DFT results

According to r²SCAN+rVV10 with HSE06 band edges, Pnma Sb2Se3(101) on R-3m KPrO2(10-14) (remark: 4f levels left out) has a valence offset (film less substrate) of 0.87 eV and a conduction offset (film less substrate) of -2.81 eV.

According to r²SCAN+rVV10 with dielectric-dependent hybrid r²SCAN band edges, I-42d CdSnP2(101) on I-42d CuInSe2(101), fit 2 (remark: this method missed its lab check) has a valence offset (film less substrate) of 0.26 eV and a conduction offset (film less substrate) of 0.78 eV.

At the r²SCAN+rVV10 with HSE06 band edges level, an orthorhombic CaH2(001)/rhombohedral CrI3(0001) stack shows a valence offset (film less substrate) of 0.67 eV and a conduction offset (film less substrate) of 3.32 eV.

At the r²SCAN+rVV10 with HSE06 band edges level, a pyrite-type RuTe2(110)/tetragonal ZrO2(100) stack shows a valence offset (film less substrate) of 3.01 eV and a conduction offset (film less substrate) of -1.98 eV.

According to r²SCAN+rVV10 with HSE06 band edges, a wurtz-stannite Cu2MgSiS4(010)/orthorhombic Ca2Si(001) stack has a valence offset (film less substrate) of -1.63 eV and a conduction offset (film less substrate) of 0.80 eV.

At the r²SCAN+rVV10 with HSE06 band edges level, P42/mnm GeO2(100) on R-3 MgPdF6(11-20) shows a valence offset (film less substrate) of 1.42 eV and a conduction offset (film less substrate) of 0.93 eV.

According to r²SCAN+rVV10 with HSE06 band edges, a tetragonal InGaAs2(112) [zincblende (110)]/tetragonal InGaP2(100) [zincblende (110)] stack, lattice match 3 (remark: not checked against measurements) has a valence offset (film less substrate) of 0.52 eV and a conduction offset (film less substrate) of -0.70 eV.

According to r²SCAN+rVV10 with HSE06 band edges, an orthorhombic Sb2S3(100)/orthorhombic Ca3AsN(100) stack has a valence offset (film less substrate) of -1.10 eV and a conduction offset (film less substrate) of -0.94 eV.

At the r²SCAN+rVV10 with HSE06 band edges level, a trigonal Te(10-10)/tetragonal HfO2(001) stack shows a valence offset (film less substrate) of 3.96 eV and a conduction offset (film less substrate) of -1.93 eV.

At the r²SCAN+rVV10 with HSE06 band edges level, a tetragonal AgAuF4(112)/monoclinic PbTi3O7(001) stack shows a valence offset (film less substrate) of -0.87 eV and a conduction offset (film less substrate) of -1.86 eV.

According to r²SCAN+rVV10 with HSE06 band edges, a tetragonal FeF2(110)/trigonal SiO2(01-11) stack has a valence offset (film less substrate) of 3.56 eV and a conduction offset (film less substrate) of -0.59 eV.

According to r²SCAN+rVV10, F-43m GaSb(110) on I-42d ZnSnSb2(110) (remark: not checked against measurements) has a valence offset (film less substrate) of -0.06 eV and a conduction offset (film less substrate) of 0.18 eV.